## monolayer PtSSe stacked on monolayer WSeS
r²SCAN+rVV10 with HSE06 band edges results
remark: this method failed a lab check: barrier for holes
hole barrier from the lower sheet into the upper: 0.119 eV

## monolayer HfNI stacked on monolayer BiITe
r²SCAN+rVV10 with HSE06 band edges results
remark: this method failed a lab check: barrier for holes
hole barrier from the lower sheet into the upper: -0.541 eV

## monolayer SnSe$_{2}$ stacked on monolayer InSe
r²SCAN+rVV10 with HSE06 band edges results
remark: this method failed a lab check: barrier for holes
hole barrier from the lower sheet into the upper: 0.0160 eV

## monolayer WTeSe stacked on monolayer PdSe$_{2}$
r²SCAN+rVV10 with HSE06 band edges results
remark: this method failed a lab check: barrier for holes
hole barrier from the lower sheet into the upper: -0.516 eV

## monolayer ZrS$_{3}$ stacked on monolayer TeO$_{2}$
r²SCAN+rVV10 with HSE06 band edges results
remark: this method failed a lab check: barrier for holes
hole barrier from the lower sheet into the upper: 0.0252 eV

## monolayer TeO$_{2}$ stacked on monolayer GaSe
r²SCAN+rVV10 with HSE06 band edges results
remark: this method failed a lab check: barrier for holes
hole barrier from the lower sheet into the upper: 0.294 eV

## monolayer WSTe stacked on monolayer GaS
r²SCAN+rVV10 with HSE06 band edges results
remark: this method failed a lab check: barrier for holes
hole barrier from the lower sheet into the upper: -2.20 eV

## monolayer ZrSeS stacked on monolayer MoSSe
r²SCAN+rVV10 with HSE06 band edges results
remark: this method failed a lab check: barrier for holes
hole barrier from the lower sheet into the upper: 0.628 eV

## PtTeS on HfSSe
r²SCAN+rVV10 with HSE06 band edges results
remark: this method failed a lab check: barrier for holes
hole barrier from the lower sheet into the upper: 0.245 eV

## MoSeTe on WSe2
r²SCAN+rVV10 with HSE06 band edges results
remark: this method failed a lab check: barrier for holes
hole barrier from the lower sheet into the upper: -0.211 eV

## In2Se3-oct on InSe
r²SCAN+rVV10 with HSE06 band edges results
remark: this method failed a lab check: barrier for holes
hole barrier from the lower sheet into the upper: 0.330 eV

## TeO2 on GaS
r²SCAN+rVV10 with HSE06 band edges results
remark: this method failed a lab check: barrier for holes
hole barrier from the lower sheet into the upper: -0.220 eV

## monolayer MoS$_{2}$ stacked on monolayer WS$_{2}$
r²SCAN+rVV10 with HSE06 band edges results
remark: this method failed a lab check: barrier for holes
hole barrier from the lower sheet into the upper: 0.386 eV

## monolayer ZrSeS stacked on monolayer PtSeS
r²SCAN+rVV10 with HSE06 band edges results
remark: this method failed a lab check: barrier for holes
hole barrier from the lower sheet into the upper: -0.467 eV

## PtTeSe on MoSSe
r²SCAN+rVV10 with HSE06 band edges results
remark: this method failed a lab check: barrier for holes
hole barrier from the lower sheet into the upper: -0.00309 eV

## monolayer MgPSe$_{3}$ stacked on monolayer ZrSSe
r²SCAN+rVV10 with HSE06 band edges results
remark: this method failed a lab check: barrier for holes
hole barrier from the lower sheet into the upper: 0.309 eV

## monolayer ZrS$_{2}$ stacked on monolayer HfSe$_{2}$
r²SCAN+rVV10 with HSE06 band edges results
remark: this method failed a lab check: barrier for holes
hole barrier from the lower sheet into the upper: 1.09 eV

## In2Se3-oct on SnSe2
r²SCAN+rVV10 with HSE06 band edges results
remark: this method failed a lab check: barrier for holes
hole barrier from the lower sheet into the upper: 0.376 eV

## monolayer MoSSe stacked on monolayer ZrS$_{2}$
r²SCAN+rVV10 with HSE06 band edges results
remark: this method failed a lab check: barrier for holes
hole barrier from the lower sheet into the upper: -1.37 eV

## monolayer CdI$_{2}$ stacked on monolayer MoO$_{3}$
r²SCAN+rVV10 with HSE06 band edges results
remark: unreliable, as it has next to no gap; this method failed a lab check: barrier for holes
hole barrier from the lower sheet into the upper: -2.56 eV

## monolayer PtS$_{2}$ stacked on monolayer MoS$_{2}$
r²SCAN+rVV10 with HSE06 band edges results
remark: this method failed a lab check: barrier for holes
hole barrier from the lower sheet into the upper: 0.646 eV

## GeI2 on phosphorene
r²SCAN+rVV10 with HSE06 band edges results
remark: this method failed a lab check: barrier for holes
hole barrier from the lower sheet into the upper: 0.883 eV

## monolayer InSe stacked on monolayer ZnPS$_{3}$
r²SCAN+rVV10 with HSE06 band edges results
remark: this method failed a lab check: barrier for holes
hole barrier from the lower sheet into the upper: -0.305 eV

## MoS2 on PtTeS
r²SCAN+rVV10 with HSE06 band edges results
remark: this method failed a lab check: barrier for holes
hole barrier from the lower sheet into the upper: -0.208 eV

## monolayer ZrS$_{2}$ stacked on monolayer phosphorene
r²SCAN+rVV10 with HSE06 band edges results
remark: unreliable, as it has next to no gap; this method failed a lab check: barrier for holes
hole barrier from the lower sheet into the upper: 1.49 eV

## monolayer PtSTe stacked on monolayer W$_{0.75}$Mo$_{0.25}$S$_{2}$
r²SCAN+rVV10 with HSE06 band edges results
remark: this method failed a lab check: barrier for holes
hole barrier from the lower sheet into the upper: -0.924 eV

## monolayer WS$_{2}$ stacked on monolayer MoSe$_{2}$
r²SCAN+rVV10 with HSE06 band edges results
remark: this method failed a lab check: barrier for holes
hole barrier from the lower sheet into the upper: 0.224 eV

## PtSeS on PtSeTe
r²SCAN+rVV10 with HSE06 band edges results
remark: this method failed a lab check: barrier for holes
hole barrier from the lower sheet into the upper: 1.53 eV

## monolayer PtO$_{2}$ stacked on monolayer HfNBr
r²SCAN+rVV10 with HSE06 band edges results
remark: this method failed a lab check: barrier for holes
hole barrier from the lower sheet into the upper: 1.26 eV

## monolayer ZrSe$_{2}$ stacked on monolayer TeO$_{2}$
r²SCAN+rVV10 with HSE06 band edges results
remark: this method failed a lab check: barrier for holes
hole barrier from the lower sheet into the upper: -0.639 eV

## monolayer HfSSe stacked on monolayer PdS$_{2}$
r²SCAN+rVV10 with HSE06 band edges results
remark: this method failed a lab check: barrier for holes
hole barrier from the lower sheet into the upper: -0.0322 eV

## monolayer ZrSSe stacked on monolayer PtTeSe
r²SCAN+rVV10 with HSE06 band edges results
remark: this method failed a lab check: barrier for holes
hole barrier from the lower sheet into the upper: 0.619 eV